Simulation summary

Formula, System, Theory, Remark, Stable charge state at the a-InGaZn4O7 VBM [e]
"missing O atom with S added, near the boundary of amorphous HfO2 on amorphous InGaZn4O7", 0.2 angstroms inside the HfO2 (amorphous) from interface 1, DFT-HSE06, one site in one model; shallow levels aren't counted; the passivant doesn't stay bonded at the defect; the defect moves or rebonds away from this site; includes a wider rearrangement of the stack; a more oxidized form may be more stable; its depth differs with its charge, 6